| Crystal | Symmetry | System | Functional | Remark | Result |
|---|---|---|---|---|---|
| dissociative electron ionisation of an isolated SiOI molecule into SiO⁺, atomic iodine and 2 outgoing electrons | - | - | r2SCAN-D4//ωB97X-D3(BJ) | not checked against measurements | thermochemical threshold energy at 0 K 12.25 eV |
| bond scission of adsorbed CH3CH2CH2CH2 that gives CH3CH2CH2CH* and H* on iridium (211) | - | - | optB88-vdW//rev-vdW-DF2 | the same calculation in rev-vdW-DF2 missed its lab check | activation barrier from the adsorbed reactant 0.09 eV |
| alpha-quartz SiO2 | P3221 | Al on Si's site next to interstitial F, charge +1, spin 1/2, about C1 symmetry, nucleus: F with 1 O at 1.41 Å, part of the defect, 2.98 Å from the atom with the most spin | PBEsol on HSE06 geometries | a lower, rearranged state exists; HSE06, which gave the structure, may spread the hole too far; in a test radical the isotropic part was over 25% off the all-electron value | isotropic ¹⁹F hyperfine coupling a -3.83 MHz; axial ¹⁹F hyperfine coupling b (A∥ = a + 2b) 0.61 MHz |
| interstitial F in amorphous In-Ga oxide (In:Ga = 1:2) | - | at a site where it rests at charge -1 as a fluoride ion, with F bonded to Ga at 2.01 Å, Ga at 2.05 Å, Fermi level at the conduction band minimum, against ½F2 | DD-PBE0 | a learned potential made the glass; not checked against measurements; one site in one model | formation energy (charge -1) -3.72 eV |